Crystal	Symmetry	Theory	Result
MgFeCl5	C2/c, monoclinic	r2SCAN+U+rVV10 shifted to the HSE06 gap	n∞ 1.81; high-frequency relative permittivity 3.28; n(589 nm) 1.90; birefringence Δn at long wavelengths 0.039; double refraction for 589 nm light 0.052; reciprocal dispersive power 10
ordered NiGe0.75Si0.25	Pm, monoclinic	r²SCAN	real part of the dielectric function at 633 nm 3.2; imaginary dielectric function ε2(633 nm) 24
Sr2PbSnO6	P2_1/c, monoclinic	HSE	calculated Eg 2.3 eV
Zr4SnN2S	P-6m2, hexagonal	r²SCAN	calculated Eg 0.0 eV
RbThBS4	P21/m	r²SCAN	valence-band separation Ev1 − Ev2 0.17 eV
CrMoF6	R-3	r2SCAN+U	volume 13 Å^3/atom
Ba5(AsO4)3S	P2_1/m, monoclinic	r²SCAN	stiffness coefficient c44 22.5 GPa; stiffness coefficient c55 27.7 GPa; stiffness coefficient c66 27.9 GPa; stiffness coefficient c15 2.0 GPa; stiffness coefficient c25 0.1 GPa; stiffness coefficient c35 -0.6 GPa
C4H8B8N2	C2/c, monoclinic	r2SCAN+rVV10	shear modulus G 6.1 GPa; Young's modulus of elasticity 15.1 GPa; transverse contraction ratio 0.24; ρ 1.29 g/cm^3; modulus of hydrostatic compression 9.6 GPa; universal anisotropy 0.99
Sr3Ag2Sn4	C2/m	r²SCAN	heat of formation -0.6 eV/atom
Rb2UBr6	Fm-3m, cubic	r2SCAN+U	⟨q_Bader⟩(Rb) 0.89 e; ⟨q_Bader⟩(U) 2.23 e; ⟨q_Bader⟩(Br) -0.67 e
C16H10O2S	P-1, triclinic	r2SCAN+rVV10 shifted to the HSE06 gap	refractive index (589 nm, 44° from c) 1.74; refractive index n at 42° from [100] (λ = 589 nm) 2.21; principal refractive index at 589 nm (15° from b) 2.58
YMgNi4Sn2	R-3m	r²SCAN	yttrium electric field gradient (Vzz) -3.97 ×10²¹ V/m²; Y quadrupolar asymmetry parameter ηQ 0.00; magnesium electric field gradient (Vzz) -0.38 ×10²¹ V/m²; Mg quadrupolar asymmetry parameter ηQ 0.00; Mg quadrupolar coupling constant CQ (absolute value) 1.82 MHz; highest zero-field quadrupole resonance frequency of the Mg nuclei 0.546 MHz
RhGeSbO6	P-31c, trigonal	r²SCAN	bandgap (r2SCAN, SOC not included) 1.33 eV
Tl2AgCuCl6	I4/mmm, tetragonal	r2SCAN+U+rVV10	density of states at the Fermi energy 0.16 per eV per atom
BaRhIn4	Pmma, orthorhombic	r²SCAN	average Bader volume of Ba 28.2 Å^3; average Bader volume of Rh 22.4 Å^3; average Bader volume of In 25.8 Å^3
La3AuO	Pnma, orthorhombic	r2SCAN+rVV10	average Bader volume of La 25.5 Å^3; average Bader volume of Au 35.3 Å^3; average Bader volume of O 13.6 Å^3